Simulation summary

formula; space group; case; functional; energy relative to the unstrained structure [meV per atom]; stress along the uniaxial loading direction (positive for tension) [GPa]
AlMg; R-3m; +1.5% strain along [1-100], no Poisson relaxation; PET-OMat-S (machine-learned potential); 1.124; 1.275